{"formula": "oxygen vacancy with 2 incorporated hydrogen atoms near the interface of amorphous ZrO2 on amorphous SiO2", "case": "1.2 Å deep in a-ZrO2, measured from interface 1", "xc": "HISS", "remark": "one site in one model; a metastable level in HSE06; the passivant doesn't stay bonded at the defect; the same calculation in HSE06 missed its lab check", "+3/+2 trap level above the valence band edge of amorphous ZrO2 [eV]": 2.43}